- trigonal ordered CdTe0.5Se0.5 [P3m1, no. 156], neutral V_Te, Te-rich conditions: r²SCAN+rVV10 formation energy 2.3 eV
- double perovskite MoNiBa2O6 [Fm-3m, no. 225], neutral V_Ba, Ba-rich conditions: r²SCAN+U formation energy 9.9 eV
- rhombohedral MoY6O12 [R-3, no. 148], neutral V_O, at (0.04, 0.18, 0.89), Wyckoff 18f, μ_O at the O-rich limit: r2SCAN formation energy 4.6 eV
- hexagonal SnRb2Si3O9 [P6_3/m, no. 176], neutral V_O, 12i site at (0.03, 0.78, 0.61), O-rich conditions: r2SCAN formation energy 5.4 eV
- orthorhombic Sc2SeS2 [Immm, no. 71], neutral V_S, S-rich conditions: r2SCAN formation energy 4.2 eV
- hexagonal Ga2Co3La [P6/mmm, no. 191], neutral V_La, under La-rich growth conditions, 1a site at x = 0, y = 0, z = 0: r2SCAN formation energy 2.2 eV
- PmTh2Pd [Cmcm], neutral Pd vacancy, Pd-rich: r2SCAN formation energy 2.4 eV
- triclinic VNiF6 [P-1, no. 2], neutral v_F, 2i site at (0.48, 0.38, 0.25), F-rich conditions: r²SCAN+U formation energy 4.0 eV
- trigonal ZnSiF6 (zinc hexafluorosilicate) [P-31c, no. 163], neutral V_Si, Si-rich conditions: r2SCAN formation energy 20.1 eV
- hexagonal GaSr3N3 [P6_3/m, no. 176], neutral V_Sr, Sr-rich conditions: r2SCAN formation energy 5.4 eV
- rhombohedral BiLa3O6 [R-3, no. 148], neutral V_La, La-rich conditions: r2SCAN formation energy 9.0 eV
- cubic ordered Hg0.25Cd0.75Te [P-43m, no. 215], neutral V_Te, Te-rich conditions: r²SCAN+rVV10 (remark: ends as Hg on Te's site beside a vacancy of Hg) formation energy 2.1 eV